First-principles data

B3LYP-D4/C-PCM with no outer waters predicts that [Cu(C3H4N2)(H2O)5]2+ in water (octahedral, doublet, ligand bound by 1 ring N, protonated at ring N; ligand, in any protonation state: pyrazole) has a bond length from Cu to the ligand's ring N of 1.966 Å, a shortest bond length from Cu to water of 2.015 Å and a longest bond length from Cu to water of 2.359 Å. B3LYP-D4/C-PCM with no outer waters predicts that aqueous [Cu(CH2N5)(OH)(H2O)3] (square pyramidal, doublet, ligand bound by 1 ring N; ligand, in any protonation state: 5-aminotetrazolate) has a bond length from Cu to the ligand's ring N of 1.976 Å, a bond length from Cu to hydroxide of 1.878 Å, a shortest bond length from Cu to water of 2.106 Å and a longest bond length from Cu to water of 2.315 Å. B3LYP-D4/C-PCM with no outer waters gives [Cu(C2H3N3)(H2O)5]2+ in water (octahedral, doublet, ligand bound by 1 ring N, protonated at ring N; ligand, in any protonation state: 1,2,4-triazole) a bond length from Cu to the ligand's ring N of 1.977 Å, a shortest bond length from Cu to water of 2.018 Å and a longest bond length from Cu to water of 2.331 Å. B3LYP-D4/C-PCM with no outer waters gives [Cu(C7H6N2)(H2O)2]+ in water (distorted T-shaped, singlet, ligand bound by 1 ring N, protonated at ring N; ligand, in any protonation state: benzimidazole) a bond length from Cu to the ligand's ring N of 1.906 Å, a shortest bond length from Cu to water of 1.979 Å and a longest bond length from Cu to water of 2.304 Å. B3LYP-D4/C-PCM with no outer waters gives aqueous [Cu(C7H6N2)(OH)] (linear, singlet, ligand bound by 1 ring N, protonated at ring N; ligand, in any protonation state: benzimidazole) a bond length from Cu to the ligand's ring N of 1.887 Å and a bond length from Cu to hydroxide of 1.844 Å. B3LYP-D4/C-PCM with no outer waters gives [Cu(C3H4N2)2]+ in water (linear, singlet, ligand bound by 2 ring N, protonated at ring N ×2; ligand, in any protonation state: pyrazole) a bond length from Cu to the ligand's ring N of 1.890 Å. B3LYP-D4/C-PCM with no outer waters predicts that [Cu(C2H4N4)(H2O)2]+ in water (T-shaped, singlet, ligand bound by 1 ring N, protonated at ring N; ligand, in any protonation state: 3-amino-1,2,4-triazole) has a bond length from Cu to the ligand's ring N of 1.906 Å, a shortest bond length from Cu to water of 1.966 Å and a longest bond length from Cu to water of 2.388 Å. B3LYP-D4/C-PCM with no outer waters predicts that [Cu(C6H5N3)(H2O)2]+ in water (distorted T-shaped, singlet, ligand bound by 1 ring N, protonated at ring N; ligand, in any protonation state: benzotriazole) has a bond length from Cu to the ligand's ring N of 1.912 Å, a shortest bond length from Cu to water of 1.984 Å and a longest bond length from Cu to water of 2.258 Å.